Formula & Space group & Method & Result \\
\hline
U2N2S & P-3m1 & r²SCAN & uranium 6d density of states at the Fermi energy per eV per uranium atom 0.14; uranium 5f density of states at the Fermi energy per eV per uranium atom 1.79; nitrogen 2p density of states at the Fermi energy per eV per nitrogen atom 0.032; sulfur 3p density of states at the Fermi energy per eV per sulfur atom 0.070 \\
La$_{2}$Ag$_{3}$AuGa$_{4}$ & P$\bar{4}$m2 & r²SCAN & lanthanum 5d density of states at the Fermi energy per eV per lanthanum atom 1.14; lanthanum 4f density of states at the Fermi energy per eV per lanthanum atom 0.11; silver 4d density of states at the Fermi energy per eV per silver atom 0.097; gold 5d density of states at the Fermi energy per eV per gold atom 0.15; gallium 4s density of states at the Fermi energy per eV per gallium atom 0.047; gallium 4p density of states at the Fermi energy per eV per gallium atom 0.60 \\